According to DFT-r2SCAN, tin in place of indium plus added hydrogen close to where amorphous Al2O3 meets the (001) surface of bixbyite-phase In2O3 (6.6 Å into the bixbyite In2O3 from interface 1) (remark: one site in one model; shallow levels aren't counted) has a stable charge across the gap of bixbyite In2O3 of 2 e.